Calculated properties

At the DFT-HSE06 level, the B_C–H complex near the interface between SiO2 and the polar faces of 4H-SiC (interface 1 (SiO2 on the silicon face, (0001), of 4H-SiC), 6.4 Å into the 4H-SiC) (remark: one site in one model; the passivant doesn't stay bonded at the defect; not checked against measurements) shows an E_b (positive = bound) vs. H_i at 7.0 Å depth in 4H-SiC, E_F = E_CBM of 4H-SiC of -0.37 eV.